Simulation summary

[r²SCAN+SOC] BaSrLa8Mg2 (space group I4/mmm) (remark: doubtful: it includes the strain energy of another functional's geometry): energy of mixing from SrLa4Mg and BaLa4Mg in the P4/mmm structure = 1.460 meV/atom